Sc2Sn (I4/mmm)
functional: r2SCAN meta-GGA
formation energy: -0.64 eV per atom

BrF<sub>2</sub>Hg (P-3m1)
functional: r2SCAN meta-GGA
formation energy: -1.14 eV per atom

CN<sub>2</sub>Zn<sub>5</sub> (R-3m)
functional: r2SCAN+rVV10
formation energy: 0.15 eV per atom

TaVSbTe6 (P-1)
functional: r2SCAN+rVV10
formation energy: -0.32 eV per atom

NO<sub>5</sub>ScY<sub>2</sub>Zr (P31m)
functional: r2SCAN meta-GGA
formation energy: -3.50 eV per atom

GeRaTe<sub>4</sub>Tl<sub>2</sub> (P2<sub>1</sub>/c)
functional: r2SCAN meta-GGA
formation energy: -0.69 eV per atom

C<sub>5</sub>Co<sub>2</sub>NZr<sub>6</sub> (Pmmm)
functional: GGA-PBEsol
formation energy: -0.89 eV per atom

Al<sub>2</sub>CuP<sub>5</sub>Sn<sub>2</sub> (P1)
functional: r2SCAN+rVV10
formation energy: -0.34 eV per atom

Zn4TiO5 (P63/mmc)
functional: r2SCAN+U
formation energy: -1.81 eV per atom

AsScSe<sub>3</sub> (Pnma), nonmagnetic calculation
functional: r2SCAN+rVV10
formation energy: -1.02 eV per atom

PtTi3O8 (Pmmm)
functional: HSE06 hybrid DFT
formation energy: -2.50 eV per atom

AlFeMn<sub>2</sub>O<sub>6</sub> (R3)
functional: r2SCAN+U
formation energy: -2.23 eV per atom

MnSi (P21/c)
functional: r2SCAN meta-GGA
formation energy: -0.24 eV per atom
lab value: MnSi (P213): formation enthalpy -60.7 kJ/mol (298 K)

rhombohedral Sb<sub>2</sub>Te<sub>3</sub> (R-3m)
functional: vdW-DF3-opt2
formation energy: -0.12 eV per atom
lab value: formation enthalpy -56.5 kJ/mol, or -0.117 eV/atom (rhombohedral, 298 K)

CuNi<sub>4</sub>O<sub>5</sub> (C2/m)
functional: r2SCAN+U
formation energy: -1.13 eV per atom

FeMn<sub>3</sub>N<sub>4</sub>Ti (Cmm2)
functional: r2SCAN meta-GGA
formation energy: -0.54 eV per atom

CrCuMgTe<sub>3</sub> (R3m)
functional: r2SCAN+rVV10
formation energy: -0.47 eV per atom

MoO<sub>5</sub>Sn (P2<sub>1</sub>/c)
functional: r2SCAN+rVV10
formation energy: -1.98 eV per atom

FeZrO4 (P-1)
functional: r2SCAN+U
formation energy: -2.54 eV per atom

Fe3Co4Ge (P4/mmm)
functional: r2SCAN meta-GGA
formation energy: -0.21 eV per atom

N<sub>8</sub>NaSr<sub>3</sub>Ti<sub>2</sub>V<sub>2</sub> (P4mm)
functional: r2SCAN meta-GGA
formation energy: -1.36 eV per atom

Mg<sub>3</sub>Se<sub>5</sub>Ti (P2<sub>1</sub>/m)
functional: r2SCAN+rVV10
formation energy: -1.37 eV per atom

AsCoNb (Pnma)
functional: r2SCAN meta-GGA
formation energy: -0.50 eV per atom

LiMnTe2 (Fd-3m)
functional: r2SCAN meta-GGA
formation energy: -0.70 eV per atom